GGA-PBEsol predicts that AgCu2GaS4 in Fmm2 has a density of states within about 0.4 eV of the Fermi level of 0.585 states/eV per atom.